DFT results

SiF3 [Fm-3m, #225] was studied in HSE06, where its calculated Eg^dir equals 5.977 eV.